CoPt$_{3}$ intermetallic (No. 166), (11-20) slab, 6.8 Å slab
functional: DFT-r2SCAN
density of states N(E) averaged over approximately E$_{F}$ ± 0.2 eV: 0.936 states/eV per atom
spin polarization near E$_{F}$: -20.04 %
maximum spin magnetic moment on a single atom: 2.303 μ_B

Nb2VSi2 (P4/mbm), (100) surface, 13.0 Å film
functional: DFT-r2SCAN
density of states N(E) averaged over approximately E$_{F}$ ± 0.2 eV: 0.626 states/eV per atom

GaGe$_{2}$Bi, slab model of the (110) surface, approximately 8 Å thick, with Sb on the outermost Bi sites
functional: WC
density of states N(E) averaged over approximately E$_{F}$ ± 0.2 eV: 0.232 states/eV per atom

RhAuCuZn intermetallic (No. 216), (110) slab, 6.4 Å slab
functional: HSE12s
density of states N(E) averaged over approximately E$_{F}$ ± 0.2 eV: 0.252 states/eV per atom

Mg$_{2}$ScZn intermetallic (No. 99)
functional: DFT-PBEsol
density of states N(E) averaged over approximately E$_{F}$ ± 0.2 eV: 0.800 states/eV per atom
average v$_{F}$: 3.917 10⁵ m/s
G$_{VRH}$: 31.40 GPa
Young's modulus E in the Hill approximation: 78.12 GPa
elastic stiffness constant C$_{11}$: 86.31 GPa
elastic stiffness constant C$_{12}$: 25.93 GPa

ScPt$_{5}$Zn$_{4}$ intermetallic (No. 123), (101) slab, 11.4 Å slab
functional: DFT-HSE06
density of states N(E) averaged over approximately E$_{F}$ ± 0.2 eV: 0.237 states/eV per atom

MnAgAl$_{2}$ intermetallic (No. 123), (110) slab, 9.8 Å slab
functional: DFT-r2SCAN
remark: doubtful
density of states N(E) averaged over approximately E$_{F}$ ± 0.2 eV: 0.430 states/eV per atom
spin polarization near E$_{F}$: -15.37 %

AlCu intermetallic (No. 11), (010) slab, 10.0 Å slab
functional: MS-PBEl
density of states N(E) averaged over approximately E$_{F}$ ± 0.2 eV: 0.378 states/eV per atom

SrMgZnGa$_{2}$ intermetallic (No. 119)
functional: r2SCAN+D3(BJ)-ATM
density of states N(E) averaged over approximately E$_{F}$ ± 0.2 eV: 0.371 states/eV per atom

La$_{6}$RuSn$_{2}$ intermetallic (No. 189), (10-10) slab, 7.3 Å slab
functional: DFT-HSE06
density of states N(E) averaged over approximately E$_{F}$ ± 0.2 eV: 0.912 states/eV per atom

NbSe$_{5}$ (niobium selenide) (No. 63), two-dimensional (2D) nanosheet, number of layers: 1
functional: r2SCAN+D3(BJ)
density of states N(E) averaged over approximately E$_{F}$ ± 0.2 eV: 0.285 states/eV per atom

Ru3Rh (Imm2)
functional: optB88-vdW
density of states N(E) averaged over approximately E$_{F}$ ± 0.2 eV: 0.907 states/eV per atom
average v$_{F}$: 5.200 10⁵ m/s

Y$_{3}$RhIn$_{2}$Al$_{3}$ intermetallic (No. 189), (10-10) slab, 12.3 Å slab
functional: optB88-vdW
density of states N(E) averaged over approximately E$_{F}$ ± 0.2 eV: 0.794 states/eV per atom

Ti2Pt3Cu3 (R32), (10-10) surface, 4.0 Å film
functional: DFT-HSE06
density of states N(E) averaged over approximately E$_{F}$ ± 0.2 eV: 0.546 states/eV per atom

WPt$_{4}$ intermetallic (No. 87)
functional: DFT-PBEsol
density of states N(E) averaged over approximately E$_{F}$ ± 0.2 eV: 0.854 states/eV per atom
G$_{VRH}$: 125.9 GPa
Young's modulus E in the Hill approximation: 332.4 GPa
elastic stiffness constant C$_{11}$: 451.6 GPa
elastic stiffness constant C$_{12}$: 221.7 GPa
elastic stiffness constant C$_{13}$: 246.7 GPa

HfZrS$_{2}$Te$_{2}$ (No. 8), two-dimensional (2D) nanosheet, number of layers: 1
functional: DFT (LDA)
density of states N(E) averaged over approximately E$_{F}$ ± 0.2 eV: 0.155 states/eV per atom

Pd5Ag4Zn (P4/mmm)
functional: rev-vdW-DF2
density of states N(E) averaged over approximately E$_{F}$ ± 0.2 eV: 0.392 states/eV per atom

HfTiNi$_{2}$ intermetallic (No. 166), (11-20) slab, 4.1 Å slab
functional: DFT-HSE06
density of states N(E) averaged over approximately E$_{F}$ ± 0.2 eV: 0.579 states/eV per atom

TiV$_{2}$ intermetallic (No. 139), (110) slab, 10.7 Å slab
functional: DFT-HSE06
density of states N(E) averaged over approximately E$_{F}$ ± 0.2 eV: 0.867 states/eV per atom

V$_{8}$Au intermetallic (No. 139), (100) slab, 4.4 Å slab
functional: DFT-HSE06
density of states N(E) averaged over approximately E$_{F}$ ± 0.2 eV: 0.654 states/eV per atom

Ca$_{2}$GaGeAs (No. 11)
functional: DFT-PBEsol
density of states N(E) averaged over approximately E$_{F}$ ± 0.2 eV: 0.150 states/eV per atom
G$_{VRH}$: 20.24 GPa
Young's modulus E in the Hill approximation: 50.67 GPa
Poisson's ratio (Voigt–Reuss–Hill average): 0.252
longitudinal sound velocity v$_{l}$ (polycrystalline): 3.919 km/s
aggregate shear-wave velocity V$_{S}$: 2.257 km/s

LaZrAs (lanthanum zirconium arsenide) (No. 129), (001) slab, 8.2 Å slab
functional: mBEEF
density of states N(E) averaged over approximately E$_{F}$ ± 0.2 eV: 1.288 states/eV per atom

Pd$_{3}$Ge$_{4}$ (palladium germanide) (No. 166)
functional: DFT (LDA)
density of states N(E) averaged over approximately E$_{F}$ ± 0.2 eV: 0.390 states/eV per atom

Ti$_{2}$Cr$_{2}$CN$_{3}$ (No. 166)
functional: DFT-HSE06
density of states N(E) averaged over approximately E$_{F}$ ± 0.2 eV: 0.358 states/eV per atom
spin polarization near E$_{F}$: 38.96 %
maximum spin magnetic moment on a single atom: 2.398 μ_B

CoNiCu$_{3}$ intermetallic (No. 160)
functional: DFT-HSE06
density of states N(E) averaged over approximately E$_{F}$ ± 0.2 eV: 0.259 states/eV per atom
spin polarization near E$_{F}$: -18.60 %
maximum spin magnetic moment on a single atom: 2.113 μ_B

Ti$_{3}$Co$_{2}$Cu intermetallic (No. 164)
functional: DFT-PBEsol
density of states N(E) averaged over approximately E$_{F}$ ± 0.2 eV: 1.047 states/eV per atom
spin polarization near E$_{F}$: 18.04 %
maximum spin magnetic moment on a single atom: 0.517 μ_B

MnFe$_{2}$Pt$_{8}$ intermetallic (No. 12), (001) slab, 11.8 Å slab
functional: vdW-DF2
density of states N(E) averaged over approximately E$_{F}$ ± 0.2 eV: 0.932 states/eV per atom
spin polarization near E$_{F}$: -10.73 %
maximum spin magnetic moment on a single atom: 3.621 μ_B

Sr$_{2}$AgGa intermetallic (No. 123), (110) slab, 8.1 Å slab
functional: DFT-HSE06
remark: doubtful
density of states N(E) averaged over approximately E$_{F}$ ± 0.2 eV: 0.599 states/eV per atom

LaNiGa intermetallic (No. 194), (11-20) slab, 8.5 Å slab
functional: DFT-r2SCAN
density of states N(E) averaged over approximately E$_{F}$ ± 0.2 eV: 0.805 states/eV per atom

CuClI (No. 12), two-dimensional (2D) nanosheet, 2-layer slab
functional: TM
density of states N(E) averaged over approximately E$_{F}$ ± 0.2 eV: 0.646 states/eV per atom

Ta$_{10}$Ge$_{7}$ (tantalum germanide) (No. 162), (10-11) slab, 8.4 Å slab
functional: DFT-HSE06
density of states N(E) averaged over approximately E$_{F}$ ± 0.2 eV: 0.325 states/eV per atom

TaPd3, (10-10) film, about 14 Å thick ({10-10} on the underlying hexagonal axes), with Ni for the outermost Pd
functional: DFT-HSE06
density of states N(E) averaged over approximately E$_{F}$ ± 0.2 eV: 0.373 states/eV per atom